When the P21/c monoclinic phase of Hf₀.₅Zr₀.₅O₂ with Si dopants occupying 6.25% of cation sites (clamped to the polar phase's (111) plane at +1% biaxial strain, in its own lowest orientation, one quasi-random Hf15Zr15Si2O64 cell) is calculated with r²SCAN+rVV10 (remark: not checked against measurements; the monoclinic phase is strongly distorted), the smallest pseudocubic lattice constant is 5.037 Å, the intermediate axis length of the pseudocubic unit cell is 5.196 Å and the longest edge of the pseudocubic cell is 5.400 Å. We ran r2SCAN on non-polar orthorhombic (Pbcn) HfO2 (clamped to the polar phase's (111) plane at +3% biaxial strain, in its own lowest orientation) (remark: not checked against measurements) and found that its smallest pseudocubic lattice constant is 5.010 Å, its intermediate axis length of the pseudocubic unit cell is 5.222 Å and its longest edge of the pseudocubic cell is 5.591 Å. When the antipolar Pbca polymorph of Hf₀.₅Zr₀.₅O₂ co-substituted with lanthanum (6.25% of metal sites) and gallium (6.25% of metal sites) and compensated by oxygen vacancies (3.12% of oxygen sites) (stress-free, one quasi-random Hf14Zr14La2Ga2O62 cell) is calculated with PBEsol (remark: not checked against measurements), the smallest pseudocubic lattice constant is 5.050 Å, the intermediate axis length of the pseudocubic unit cell is 5.113 Å and the longest edge of the pseudocubic cell is 5.205 Å. We ran r²SCAN+rVV10 on vacancy-compensated Cd-doped HfO₂ (monoclinic, P21/c) with 3.12% Cd on cation sites and 1.56% vacancies on O sites (stress-free, one quasi-random Hf31CdO63 cell) (remark: not checked against measurements) and found that its smallest pseudocubic lattice constant is 5.100 Å, its intermediate axis length of the pseudocubic unit cell is 5.184 Å and its longest edge of the pseudocubic cell is 5.274 Å. We ran r²SCAN+rVV10 on Pca2₁ HfO₂ with 6.25% Al on cation sites, compensated by vacancies on 1.56% of O sites (clamped to the polar phase's (001) plane at +2% biaxial strain, in its own lowest orientation, one quasi-random Hf30Al2O63 cell) (remark: not checked against measurements) and found that its smallest pseudocubic lattice constant is 4.944 Å, its intermediate axis length of the pseudocubic unit cell is 5.098 Å and its longest edge of the pseudocubic cell is 5.327 Å. We ran LDA on HfO₂ + 3.12 at.% Ca (cation basis), orthorhombic Pbca, antipolar, with 1.56% of O sites empty to balance the dopant charge (clamped to the polar phase's (111) plane at -2% biaxial strain, in its own lowest orientation, one quasi-random Hf31CaO63 cell) (remark: not checked against measurements) and found that its smallest pseudocubic lattice constant is 4.925 Å, its intermediate axis length of the pseudocubic unit cell is 4.989 Å and its longest edge of the pseudocubic cell is 5.145 Å. We ran HSE06 on tetragonal P42/nmc ZrO₂ with La and Nb substituting 3.12% and 3.12% of the cations, respectively (stress-free, one quasi-random Zr30LaNbO64 cell) (remark: not checked against measurements) and found that its smallest pseudocubic lattice constant is 5.089 Å, its intermediate axis length of the pseudocubic unit cell is 5.095 Å and its longest edge of the pseudocubic cell is 5.229 Å. When vacancy-compensated Al-doped Hf₀.₅Zr₀.₅O₂ (monoclinic, P21/c) with 6.25% Al on cation sites and 1.56% vacancies on O sites (clamped to the polar phase's (001) plane at +1% biaxial strain, in its own lowest orientation, one quasi-random Hf15Zr15Al2O63 cell) is calculated with PBEsol (remark: not checked against measurements), the smallest pseudocubic lattice constant is 5.065 Å, the intermediate axis length of the pseudocubic unit cell is 5.154 Å and the longest edge of the pseudocubic cell is 5.283 Å. When tetragonal (P42/nmc) ZrO2 with Yb on 6.25% of the cation sites and compensating vacancies on 1.56% of the O sites (stress-free, one quasi-random Zr30Yb2O63 cell) is calculated with PBEsol (remark: not checked against measurements), the smallest pseudocubic lattice constant is 5.080 Å, the intermediate axis length of the pseudocubic unit cell is 5.085 Å and the longest edge of the pseudocubic cell is 5.157 Å. When tetragonal (P42/nmc) Hf0.5Zr0.5O2 with Be on 3.12% of the cation sites and compensating vacancies on 1.56% of the O sites (stress-free, one quasi-random Zr16Hf15BeO63 cell) is calculated with LDA (remark: not checked against measurements), the smallest pseudocubic lattice constant is 5.018 Å, the intermediate axis length of the pseudocubic unit cell is 5.018 Å and the longest edge of the pseudocubic cell is 5.103 Å. When (Sc, W) co-doped monoclinic Hf₀.₅Zr₀.₅O₂ (P21/c) with 6.25% Sc and 3.12% W on the cation sites (stress-free, one quasi-random Zr15Hf14Sc2WO64 cell) is calculated with r2SCAN (remark: not checked against measurements), the smallest pseudocubic lattice constant is 5.126 Å, the intermediate axis length of the pseudocubic unit cell is 5.193 Å and the longest edge of the pseudocubic cell is 5.307 Å. When monoclinic P21/c Hf₀.₅Zr₀.₅O₂ (clamped to the polar phase's (111) plane at +2% biaxial strain, in its own lowest orientation, one quasi-random Hf16Zr16O64 cell) is calculated with r²SCAN+rVV10 (remark: not checked against measurements), the smallest pseudocubic lattice constant is 4.953 Å, the intermediate axis length of the pseudocubic unit cell is 5.111 Å and the longest edge of the pseudocubic cell is 5.321 Å. When the P21/c monoclinic phase of HfO₂ with Si dopants occupying 6.25% of cation sites (clamped to the polar phase's (001) plane at +3% biaxial strain, in its own lowest orientation, one quasi-random Hf30Si2O64 cell) is calculated with r2SCAN (remark: not checked against measurements), the smallest pseudocubic lattice constant is 5.073 Å, the intermediate axis length of the pseudocubic unit cell is 5.147 Å and the longest edge of the pseudocubic cell is 5.457 Å. We ran r²SCAN+rVV10 on antipolar orthorhombic (Pbca) ZrO2 with Ti on 12.5% of the cation sites (stress-free, one quasi-random Zr28Ti4O64 cell) (remark: not checked against measurements) and found that its smallest pseudocubic lattice constant is 4.989 Å, its intermediate axis length of the pseudocubic unit cell is 5.051 Å and its longest edge of the pseudocubic cell is 5.223 Å. We ran r²SCAN+rVV10 on the P21/c monoclinic phase of HfO₂ with Sn dopants occupying 12.5% of cation sites (stress-free, one quasi-random Hf28Sn4O64 cell) (remark: not checked against measurements) and found that its smallest pseudocubic lattice constant is 5.093 Å, its intermediate axis length of the pseudocubic unit cell is 5.167 Å and its longest edge of the pseudocubic cell is 5.279 Å. When W-doped t-Hf₀.₅Zr₀.₅O₂ (P42/nmc) with 12.5% of cation sites substituted and 6.25% of cation sites vacant for charge compensation (stress-free, one quasi-random Zr14Hf12W4O64 cell) is calculated with r2SCAN (remark: not checked against measurements; the tetragonal cell is distorted, and is tetragonal only on average), the smallest pseudocubic lattice constant is 5.087 Å, the intermediate axis length of the pseudocubic unit cell is 5.142 Å and the longest edge of the pseudocubic cell is 5.156 Å. When tetragonal ZrO₂ (P42/nmc) doped with nitrogen on 3.12% of the anion sites, charge-balanced by oxygen vacancies on 1.56% of the O sites (clamped to the polar phase's (111) plane at -2% biaxial strain, in its own lowest orientation, Zr32O61N2 cell) is calculated with r²SCAN+rVV10 (remark: not checked against measurements), the smallest pseudocubic lattice constant is 5.076 Å, the intermediate axis length of the pseudocubic unit cell is 5.076 Å and the longest edge of the pseudocubic cell is 5.180 Å. We ran HSE06 on monoclinic (P21/c) HfO₂ where Sc occupies 3.12% of the cation sites and H occupies 1.56% of the anion sites (stress-free, one quasi-random Hf31ScO63H cell) (remark: not checked against measurements) and found that its smallest pseudocubic lattice constant is 5.128 Å, its intermediate axis length of the pseudocubic unit cell is 5.170 Å and its longest edge of the pseudocubic cell is 5.299 Å. When monoclinic (P21/c) Hf0.5Zr0.5O2 with La on 6.25% of the cation sites and compensating vacancies on 1.56% of the O sites (clamped to the polar phase's (001) plane at -2% biaxial strain, in its own lowest orientation, one quasi-random Hf15Zr15La2O63 cell) is calculated with r2SCAN (remark: not checked against measurements), the smallest pseudocubic lattice constant is 4.976 Å, the intermediate axis length of the pseudocubic unit cell is 5.192 Å and the longest edge of the pseudocubic cell is 5.392 Å. We ran r²SCAN+rVV10 on non-polar orthorhombic (Pbcn) HfO2 with Zr on 50% of the cation sites, with the dopants filling adjacent cation planes in turn, normal to the polar phase's b axis (stress-free, Hf16Zr16O64 cell) and found that its smallest pseudocubic lattice constant is 4.952 Å, its intermediate axis length of the pseudocubic unit cell is 5.204 Å and its longest edge of the pseudocubic cell is 5.691 Å. We ran LDA on Pca2₁ Hf₀.₅Zr₀.₅O₂ with 3.12% Ca on cation sites, compensated by vacancies on 1.56% of O sites (clamped to the polar phase's (001) plane at -1% biaxial strain, in its own lowest orientation, one quasi-random Zr16Hf15CaO63 cell) (remark: not checked against measurements) and found that its smallest pseudocubic lattice constant is 4.951 Å, its intermediate axis length of the pseudocubic unit cell is 5.071 Å and its longest edge of the pseudocubic cell is 5.147 Å. When tetragonal (P42/nmc) ZrO2 with Al on 6.25% of the cation sites and compensating vacancies on 1.56% of the O sites (clamped to the polar phase's (001) plane at 0% biaxial strain, in its own lowest orientation, one quasi-random Zr30Al2O63 cell) is calculated with r²SCAN+rVV10 (remark: not checked against measurements), the smallest pseudocubic lattice constant is 5.044 Å, the intermediate axis length of the pseudocubic unit cell is 5.065 Å and the longest edge of the pseudocubic cell is 5.257 Å. When In/Nb co-doped orthorhombic Pbcn Hf₀.₅Zr₀.₅O₂ with 12.5% In and 12.5% Nb on the cation sites (stress-free, one quasi-random Hf12Zr12In4Nb4O64 cell) is calculated with r2SCAN (remark: not checked against measurements), the smallest pseudocubic lattice constant is 4.921 Å, the intermediate axis length of the pseudocubic unit cell is 5.221 Å and the longest edge of the pseudocubic cell is 5.749 Å. When polar orthorhombic (Pca21) ZrO2 with Sc on 6.25% of the cation sites and compensating vacancies on 1.56% of the O sites (clamped to the polar phase's (111) plane at -3% biaxial strain, in its own lowest orientation, one quasi-random Zr30Sc2O63 cell) is calculated with r²SCAN+rVV10 (remark: not checked against measurements), the smallest pseudocubic lattice constant is 5.015 Å, the intermediate axis length of the pseudocubic unit cell is 5.047 Å and the longest edge of the pseudocubic cell is 5.190 Å.